Simulation summary

Calculations on SrLaGaO4 (I4mm) with GGA-PBEsol yield a calculated direct gap Eg,dir of 3.493 eV.

With GGA-PBEsol, we obtain for YTlBr4 (Cmmm) a calculated direct gap Eg,dir of 2.752 eV.

With DFT-LDA, we obtain for Zr3SiO8 (Pmmm) a calculated direct gap Eg,dir of 1.271 eV.

Calculations on ZrSiC2 (P3m1) (biaxially strained by +1.6% in the (0001) plane, cell otherwise fixed) with HSE06@PBE yield a calculated direct gap Eg,dir of 1.731 eV.